First-principles data

According to r2SCAN+rVV10, LiAgHgBr4 (space group Imma) has an energy spacing of the two uppermost valence bands of 0.00 eV.
At the r2SCAN+SOC level, LaRbS₂ (space group R3̄m) shows a valence-band split-off energy of 0.12 eV, a spin-orbit-induced spin splitting in the valence band of 0.00 meV, a spin-splitting parameter α of the valence band of 0.00 eV Å, a CB spin splitting of 0.00 meV and a k-linear conduction-band spin-splitting coefficient of 0.00 eV Å.
At the r2SCAN level, Pd₄RhY (space group Cmmm) shows a bulk modulus B of 160 GPa.
At the r2SCAN level, RhNiTa₆ (space group Pm3̄) shows a plasma energy of 2.78 eV, a √⟨v_F²⟩ of 2.71 ×10⁵ m/s and an interconnect figure of merit ρλ of 20.3 ×10⁻¹⁶ Ω m².
At the r2SCAN+rVV10 level, C₁₆H₁₉FO (space group P2₁) shows a conduction-band density-of-states effective mass of 7.1 m_e, an effective conduction band density of states (300 K) of 4.8e+20 cm^-3, an E_CB2 − E_CB1 of 0.06 eV, an effective hole mass for density of states calculations of 19 m_e, a N_V (300 K) of 2e+21 cm^-3 and an energy spacing of the two uppermost valence bands of 0.00 eV.
At the r2SCAN level, Fe₄NpP₁₂ (space group Im3̄) shows a shortest Fe–P distance of 2.22 angstrom and a shortest Np–P distance of 2.95 angstrom.
According to r2SCAN, Ag₅SbSe₄ (space group Immm) has an elastic stiffness constant C44 of 9.0 GPa, an elastic stiffness constant C55 of 7.2 GPa and an elastic stiffness constant C66 of 17.4 GPa.
At the r2SCAN level, LiRaYS3 (space group Cmcm) shows a cell volume per atom of 25 Å3/atom.
At the r2SCAN+U level, Cr₃O₁₃P₃ (space group P2₁/m) shows a DOS at E_F of 0.22 per eV per atom.
At the r2SCAN+rVV10 level, RhLaSb₂ (space group P4/nmm) shows a computed bandgap energy of 0.0 eV.
At the r2SCAN+rVV10 level, PaBiBa₂S₆ (space group C2/m) shows a shortest Pa–S distance of 2.62 angstrom, a shortest Bi–S distance of 2.75 angstrom and a shortest Ba–S distance of 3.12 angstrom.
At the r2SCAN shifted to the HSE06 gap level, CdCu₂O₄ (space group I4₁/a) shows a computed optical absorption onset relative to E_g of 0.32 eV, a direct absorption edge (α = 10 μm⁻¹) of 2.59 eV, a direct contribution to the absorption coefficient at 589 nm of 1.9 per μm and an ideal solar cell efficiency η (thickness L = 0.5 μm, direct absorption) of 20.1 %.